First-principles data

r2SCAN meta-GGA predicts that rhombohedral Mg3WO6 [R-3, No. 148] (temperature: 100) has a maximum directional lattice thermal conductivity at 100 K from the Boltzmann transport equation with r2SCAN of 17.24 W m-1 K-1, a κL (avg., isotopically pure, 100 K, r2SCAN-BTE) of 16.92 W m-1 K-1, a 4-phonon to total scattering rate ratio for heat-carrying modes (phonon BTE, r2SCAN, 100 K) of 1.9 %, a phonon mean free path at 50% cumulative lattice thermal conductivity at 100 K (BTE, r2SCAN) of 239.0 nm, a κ_lat along the a axis at 100 K from the phonon Boltzmann equation in r2SCAN of 17.24 W m-1 K-1 and a κ_lat,b (100 K, BTE, r2SCAN) of 17.24 W m-1 K-1.